Simulation summary

GW (G0W0 from PBEsol) run on zinc blende silicon carbide, +1% biaxial strain in the (001) plane finished: theoretical energy band gap = 2.07 eV; vs experimental value: unstrained SiC (β (cubic, diamond-type), F-43m): band gap 2.2 eV